DFT results

[r2SCAN+D3(BJ)-ATM] HfZr2TiN4 in C2/m, neutral Hf vacancy, 32-atom cell, from the pure elements: E_form = 2.73 eV
[r2SCAN] Pb5 S2 Sn1 Te4 in Pm, No. 6, neutral lead-on-tellurium antisite (site 3 of 4), 24-atom cell: M_tot per cell = 1.926 μ_B, largest local spin magnetic moment μ_spin = 0.519 μ_B
[r2SCAN] Ge2 Hf1 Sc2 (1 0 0) in P4/mbm, No. 127, 10.7 Å film: avg. NN distance r_NN = 2.701 Å, slab thickness between the outermost nuclei = 9.360 Å, minimum nearest-neighbour distance = 2.552 Å
[vdW-DF3-opt2] As1 Pd1 Y1, slab model of the (100) surface, about 14 Å thick (on the ordered crystal's own axes), with Sc for the outermost Y: theoretical band gap E_g = 0.00 eV
[LDA] AlB2-type hafnium diboride in P6/mmm, No. 191: average DOS within approximately ±0.4 eV of the Fermi level = 0.090 states/eV per atom
[r2SCAN] C5 Ti3 V1 W1 in R3m, No. 160, boron at the carbon position (site 4 of 5), 1 in 20: substitutional energy = -0.29 eV
[rVV10] ordered Hf0.6Ti0.4Se2 in P-3m1, No. 164, neutral hafnium vacancy (site 1 of 2), 45-atom cell: average DOS within approximately ±0.4 eV of the Fermi level = 0.430 states/eV per atom
[r2SCAN] Ca2 Hf1 O4 in Pbam, No. 55: lattice parameter a = 5.709 Å, cell length b = 9.847 Å, unit-cell parameter c = 3.263 Å